Simulation summary

Within r2SCAN, MgFe48Sn15 (space group Fmm2, #42) is found to have a shear modulus G of 51 GPa and an E of 135 GPa. Within r²SCAN+rVV10, ScZr (space group P-6m2, #187) is found to have a formation energy of 0.03 eV per atom. SrSnS3 (space group Pnma, #62) was studied in r2SCAN, where its DOS effective mass of electrons mde equals 1.26 m₀, its hole DOS mass equals 3.17 m₀, its smallest splitting between the lowest and next conduction bands near the conduction band minimum equals 0.00 eV, its electron effective mass in the lightest direction equals 0.33 m₀, its heaviest principal electron mass equals 1.53 m₀ and its magnitude of the exchange splitting of the conduction band edge equals 0.00 eV. Sr3Ga2O6 (space group P1, #1) was studied in r²SCAN0, where its magnetic moment equals 0.00 μB per atom. Within r2SCAN, Bi2AsS2 (space group C2/m, #12) is found to have a splitting between the top two valence bands at the VBM of 0.33 eV. The (10-14) face of AlVO3 (space group R-3, #148) was studied in r2SCAN, where its surface energy equals 1.79 J/m^2. chalcopyrite CdSnP2 was studied in a fit to the RPA's screening (on r²SCAN's bands), where its range-separation parameter μ equals 1.20 Å⁻¹. Ba3In2O5F2 (space group I4/mmm, #139) was studied in r²SCAN+rVV10, where its formation energy equals -2.85 eV per atom. The (110) face of BiCu2O4 (space group I41/a, #88) was studied in RPBE, where its energy of oxygen adsorption with the revised Perdew–Burke–Ernzerhof (RPBE) functional equals 2.22 eV. Within r2SCAN, Ca2B2O5 (space group P212121, #19) is found to have a magnetic moment of 0.00 μB per atom. Within HSE06, Pb2ZnMnO6 (space group R3, #146) is found to have a calculated minimum direct energy gap of 0.24 eV, a crystal density of 8.34 g/cm3 and an energy relative to competing phases of 161 meV per atom. Within r²SCAN+rVV10, In36TcTe17Se18 (space group P3m1) (remark: the magnetic order is undecided) is found to have a largest atomic magnetic moment of 2.66 μ_B, a μ0M of 0.02 T and a ferromagnetic stabilization energy relative to the lowest competing magnetic order of -1 meV per magnetic atom. Within r²SCAN+rVV10, K5Se3 (space group I4/m) is found to have a magnetic moment of 0.00 μB per atom. BaIn2Al2 (space group I4/mmm, #139) was studied in r²SCAN+rVV10, where its atomic volume equals 26.3 A^3/atom. Within r2SCAN, cubic double perovskite Sr2CrReO6 is found to have an atomic volume of 11.9 A^3/atom. The (100) face of antiperovskite Ni3InN was studied in r2SCAN (remark: on the NiIn side of (100), next to In and Ni), where its r²SCAN barrier height ΔE‡ for dissociating adsorbed N2 equals 4.19 eV, its r2SCAN N2(g) dissociative chemisorption barrier equals 3.67 eV, its E_ads(dissociated N2, adjacent fragments, r2SCAN) equals 2.71 eV and its r²SCAN transition state energy for dissociative chemisorption of N2 equals 3.669 eV. Within r2SCAN, Co_i in SrHfO3 (space group Pnma, #62) is found to have a Co binding energy (one added atom) of -4.67 eV, a partial atomic volume of a single added Co atom of 10.4 Å3 and a change in the cell's net magnetic moment due to a single cobalt interstitial of 1 μ_B. ScFe6Ge6 (space group P6/mmm, #191) was studied in r2SCAN, where its formation energy equals -0.21 eV per atom. Within r²SCAN+U+rVV10, Sr2MnSi2O7 (space group P-421m, #113) is found to have a compression modulus of 94 GPa. Within r²SCAN+rVV10, LaCuTeS (space group P21/c) is found to have a magnetic moment of 0.00 μB per atom. GdRh (space group Pm-3m) was studied in r2SCAN, where its lowest E_f (antisite pair) equals 3.17 eV. The (101) surface of La2C2Se (space group C2/c) (slab: large) was studied in the study of adsorption in HSE06 (starting from r²SCAN's structures), where its adsorption energy E_ads of Cl at the HSE06 level equals -2.15 eV. Within r²SCAN+rVV10, Bi3AsS6 (space group P-1) (no spin) is found to have a formation energy of -0.34 eV per atom. La8Ir24AuAl15 (space group Cmm2, #35) was studied in r2SCAN, where its magnetic moment equals 0.00 μB per atom.